First-principles data

PBEsol predicts that HfAg2 (P4/nmm) has a frequency of the lowest Γ-point optical mode (negative values denote imaginary frequencies) of 67.88 cm⁻¹. PBEsol gives In3Al2P2As3 (R3m) a frequency of the lowest Γ-point optical mode (negative values denote imaginary frequencies) of 34.63 cm⁻¹. LDA gives Rh2CuAl2 (P3m1) a DOS near EF (about ±0.2 eV) of 0.363 states/eV per atom. HSE06 predicts that Ba2HfZrO6 (Fm-3m) (-2% biaxial strain in the (001) plane) has a calculated bandgap energy of 4.90 eV. r2SCAN gives CsKH2I4 (I422) (at 1.5 GPa) a frequency of the lowest Γ-point optical mode (negative values denote imaginary frequencies) of 17.30 cm⁻¹. r2SCAN gives B7P2N3Sb2 (R3m) an E_f of 0.28 eV atom⁻¹. PET-OMat-S (machine-learned potential) predicts that HfPtNiGa (P-6m2) has an incompressibility of 166 GPa. r²SCAN+D3(BJ) predicts that TaW5 (Cmmm) (-1.2% uniaxial strain along [001]) has a DOS near EF (about ±0.2 eV) of 0.338 states/eV per atom, a strain energy Es of 2.647 meV/atom and a uniaxial stress σ (positive in tension) of -4.462 GPa. PBEsol gives Y4In3GaSe2 (Pm) (+0.8% uniaxial strain along [010]) (remark: without LO-TO splitting) a highest optical phonon frequency at Γ of 231 cm⁻¹. PBEsol predicts that magnesium zirconium trioxide (MgZrO3) (R-3c) (remark: without LO-TO splitting) has a highest optical phonon frequency at Γ of 745 cm⁻¹. r2SCAN gives half-Heusler ZrRuTe (+2.4% uniaxial strain along [111]) a unit cell dimension a of 6.314 angstrom, a density of 8.445 g/cm3, a nearest-neighbor distance averaged over all atoms of 2.719 angstrom, a minimum first-shell distance around Ru of 2.716 angstrom, a longest Ru bond length in the first coordination shell of 2.787 angstrom and an average strain perpendicular to the loading direction of -0.732 %. PBEsol gives HfTi5In2 (Cmmm) an E_f of -0.15 eV atom⁻¹.